According to rev-vdW-DF2, the cubic HfRh$_{3}$(111) surface (No. 221) (11.2 Å thick) (remark: doubtful: it includes the strain energy of another functional's geometry) has a specific surface energy of 2.50 J m⁻².